Simulation summary

Q: What does rev-vdW-DF2 give for tetragonal Pt3Cu [P4/mmm] (in the Au3Cu lattice)?
A: The N(E) within ~0.2 eV of EF is 1.724 states/eV per atom and the Fermi velocity averaged over the Fermi surface is 2.635 10⁵ m/s.

Q: What does r²SCAN give for VNbC2 [Pmm2]?
A: The N(E) within ~0.2 eV of EF is 0.899 states/eV per atom and the Fermi velocity averaged over the Fermi surface is 2.670 10⁵ m/s.

Task: estimate the r2SCAN-L result for C15 NbCo2 [Fd-3m].
Answer: N(E) within ~0.2 eV of EF 1.595 states/eV per atom

Q: What does WC give for tetragonal Nb2IrCu [P4/mmm]?
A: The N(E) within ~0.2 eV of EF is 0.959 states/eV per atom.

Task: estimate the SCAN result for tetragonal Sc2PdSi2 [P4/mbm].
Answer: N(E) within ~0.2 eV of EF 0.472 states/eV per atom

Task: estimate the LDA result for tetragonal Pt2Si [I4/mmm].
Answer: N(E) within ~0.2 eV of EF 0.246 states/eV per atom and Fermi velocity averaged over the Fermi surface 10.59 10⁵ m/s

Q: What does PBEsol+SOC give for orthorhombic HfZr2TiN4 [Pmmm]?
A: The N(E) within ~0.2 eV of EF is 0.353 states/eV per atom.

Task: estimate the mBEEF result for rhombohedral InAu2Sb [R-3m].
Answer: N(E) within ~0.2 eV of EF 0.430 states/eV per atom and Fermi velocity averaged over the Fermi surface 11.29 10⁵ m/s

Q: What does PBEsol give for tetragonal Y3Co2Ga [P4/mmm]?
A: The N(E) within ~0.2 eV of EF is 0.564 states/eV per atom, the spin polarization near the Fermi level is 13.55 % and the largest on-site spin moment is 0.696 μB.

Q: What does r²SCAN give for cubic Pd2AgZn [Fm-3m]?
A: The N(E) within ~0.2 eV of EF is 0.193 states/eV per atom, the Fermi velocity averaged over the Fermi surface is 9.509 10⁵ m/s, the ħω_p (directional average) is 5.902 eV and the bulk resistivity × MFP, directional mean is 16.61 10⁻¹⁶ Ω m².

Q: What does r2SCAN+SOC give for Mg3Ag2Zn [Cmmm]?
A: The N(E) within ~0.2 eV of EF is 0.260 states/eV per atom.

Task: estimate the PBEsol result for tetragonal Zr2As [P4/nmm].
Answer: N(E) within ~0.2 eV of EF 0.589 states/eV per atom

Task: estimate the HSE06 result for tetragonal YCu2Ge2 [I4/mmm].
Answer: N(E) within ~0.2 eV of EF 0.177 states/eV per atom

Q: What does HSE12s give for orthorhombic NbVN2 [Imm2] (+2.4% strain along the [001] axis, no transverse cell relaxation)?
A: The N(E) within ~0.2 eV of EF is 0.041 states/eV per atom.

Task: estimate the PBEsol result for orthorhombic Zr2Pb2CGe3 [Pmm2].
Answer: N(E) within ~0.2 eV of EF 0.568 states/eV per atom

Q: What does HSE06 give for rhombohedral Na2NiO2 [R-3m] (in the Ag2NiO2 lattice) (remark: doubtful: it relaxed to a cell whose proportions differ from the given one's by over 8%)?
A: The N(E) within ~0.2 eV of EF is 0.311 states/eV per atom, the spin polarization near the Fermi level is 74.06 % and the largest on-site spin moment is 1.502 μB.

Q: What does HSE06 give for orthorhombic ordered V3W0.5Mo0.5 [Amm2]?
A: The N(E) within ~0.2 eV of EF is 1.004 states/eV per atom.

Task: estimate the HISS result for orthorhombic BaCa2Zn2 [Cmmm].
Answer: N(E) within ~0.2 eV of EF 0.607 states/eV per atom, Hill shear modulus 13.74 GPa, E_VRH 33.78 GPa, Poisson's ratio (Voigt–Reuss–Hill average) 0.229, longitudinal sound velocity vl (polycrystalline) 3.445 km/s and S-wave velocity of the polycrystalline material 2.042 km/s

Task: estimate the HSE06 result for trigonal HfNb3C2N2 [P3m1].
Answer: N(E) within ~0.2 eV of EF 0.289 states/eV per atom

Task: estimate the HSE06 result for rhombohedral ScAlNAs [R3m] (in the GaAlNAs lattice).
Answer: N(E) within ~0.2 eV of EF 0.024 states/eV per atom

Task: estimate the LDA result for RuOF [P3m1].
Answer: N(E) within ~0.2 eV of EF 0.954 states/eV per atom, Fermi velocity averaged over the Fermi surface 1.287 10⁵ m/s, spin polarization near the Fermi level 2.59 % and largest on-site spin moment 0.261 μB

Task: estimate the HSE06 result for orthorhombic LaNi4Ga [Cmmm].
Answer: N(E) within ~0.2 eV of EF 0.246 states/eV per atom, Hill shear modulus 57.38 GPa, E_VRH 150.4 GPa, Poisson's ratio (Voigt–Reuss–Hill average) 0.311, longitudinal sound velocity vl (polycrystalline) 4.987 km/s and S-wave velocity of the polycrystalline material 2.612 km/s

Task: estimate the PBEsol result for Al2SbAs [P4/mmm] (-1.2% uniaxial strain along [110]).
Answer: N(E) within ~0.2 eV of EF 0.513 states/eV per atom, ΔE vs. the undeformed cell 1.332 meV per atom and uniaxial stress (+ tensile, − compressive) -1.723 GPa

Task: estimate the LDA result for monoclinic Ti3TaAl4 [C2/m].
Answer: N(E) within ~0.2 eV of EF 0.734 states/eV per atom

Task: estimate the PBEsol result for cubic Hf2RuCu [Fm-3m] (under uniaxial strain of -1.6% in the [110] direction).
Answer: N(E) within ~0.2 eV of EF 0.728 states/eV per atom, Fermi velocity averaged over the Fermi surface 3.775 10⁵ m/s, ΔE vs. the undeformed cell 1.779 meV per atom and uniaxial stress (+ tensile, − compressive) -2.151 GPa

Q: What does HSE06 give for In3BN2As2 [Cm] (on the lattice of Ga3BN2As2)?
A: The N(E) within ~0.2 eV of EF is 0.031 states/eV per atom.

Q: What does r²SCAN give for Pt3Cd2Cu [P-3m1]?
A: The N(E) within ~0.2 eV of EF is 0.512 states/eV per atom.

Task: estimate the WC result for tetragonal TiTa2 [I4/mmm].
Answer: N(E) within ~0.2 eV of EF 1.857 states/eV per atom and Fermi velocity averaged over the Fermi surface 3.244 10⁵ m/s

Task: estimate the LAK result for tetragonal AuAg2Zn [I-4m2] (in the AuCu2Zn lattice).
Answer: N(E) within ~0.2 eV of EF 0.240 states/eV per atom and Fermi velocity averaged over the Fermi surface 13.91 10⁵ m/s

Task: estimate the HSE06 result for tetragonal Ba2CaAl [P4/mmm] (in the Sr2CaAl lattice).
Answer: N(E) within ~0.2 eV of EF 0.649 states/eV per atom

Q: What does r2SCAN+rVV10 give for tetragonal SrCuO2 (strained +4.5% in shear between [110] and [001])?
A: The N(E) within ~0.2 eV of EF is 0.173 states/eV per atom and the Fermi velocity averaged over the Fermi surface is 6.950 10⁵ m/s.

Q: What does AM05 give for rhombohedral B2Al3P3Sb2 [R3m]?
A: The N(E) within ~0.2 eV of EF is 0.134 states/eV per atom.